Calculations on orthorhombic Co₃Nb₂NiSi₄ in C222 with GGA-PBEsol yield a density of states within about 0.4 eV of the Fermi level of 0.625 states/eV per atom, a spin polarisation near the Fermi level of 1.21 %, a shear modulus (Hill average) of 104.1 GPa, a Young's modulus (Hill average) of 269.5 GPa, a highest zone-centre vibration of the computed cell of 550.9 cm⁻¹ and a largest spin moment on one atom of 0.120 μB.
With WC, we obtain for BaAg3Pb in I4mm a density of states within about 0.2 eV of the Fermi level of 0.484 states/eV per atom.
With MACE-MPA-0 (machine-learned potential), we obtain for K2NiF4-type Ca₂O₄Si in I4/mmm (sheared by +4.5% between the [001] and [100] axes) an energy relative to the unstrained cell of 7.734 meV/atom and a shear stress of 4.974 GPa.
Calculations on hexagonal Rh₃Ru in P6₃/mmc with r²SCAN yield a resistivity from phonons at 300 K (in the basal plane) of 15.93 μΩ cm, a resistivity from phonons at 300 K (along c) of 10.67 μΩ cm, an electron-phonon coupling constant λ of 0.558 and an electrons' mean free path at 300 K of 3.937 nm.
With PBEsol+DMFT, we obtain for tetragonal Ga₄HfV₂ in I4/mmm a largest lasting moment of a d shell in the paramagnet of 0.224 μB, a largest instantaneous moment of a d shell of 1.897 μB and a mass enhancement of the quasiparticles of 1.240.
With WC, we obtain for rhombohedral MgO₂Zn in R3m (under an applied pressure of 5 GPa) a volume of 11.6 Å³/atom.
Calculations on Cu2GeS2Te in Imm2 with r²SCAN yield a volume of 20.9 Å³/atom.
Calculations on tetragonal Be₂Cd₂MgTe₅ in I-4m2 (sheared by +1.12% between the [001] and [110] axes) with GGA-PBEsol (remark: without LO-TO splitting) yield a highest zone-center phonon frequency of 460 cm-1.